Simulation summary

We ran HSE06 ΔSCF on r2SCAN+rVV10 geometries on a Sn atom (in C6H18N3Sn; bonded to 3 N, and to Si of the surface) of the adsorbed product of the step Si-H* + Sn(NMe2)4 → Si-Sn(NMe2)3* + HNMe2 on H-terminated Si0.5Ge0.5(100)-(2×1) (one H per dimer atom) (adsorbate coverage of 0.82 per nm²) (remark: its lab check passed, but had no case like this; one random arrangement of the alloy; its calibration, in a metal, may not carry over; the product may have lower forms) and found that its Sn 3d5/2 core ionization energy (relative to the vacuum level of the surface with no adsorbate, calibrated using one experimental peak) is 490.21 eV.
When a Sn atom (in ClSn; bonded to Cl, and to Ta of the surface) of reacted SnCl4 (split into Cl2Sn (on Ta) and 2 × Cl (on Ta)) on bare, distorted (100) surface of cubic TaN (adsorbate coverage of 0.65 per nm²) is calculated with r2SCAN ΔSCF on r2SCAN+rVV10 geometries (remark: its lab check passed, but had no case like this; the thin slab distorts; the surface is metastable, as it has a lower form; the slab is probably too thin, so it may be 0.4 eV off; its calibration, in a metal, may not carry over; other products may be lower), the Sn 3d5/2 core-level binding energy relative to E_F (calibrated against one experimental peak) is 485.67 eV.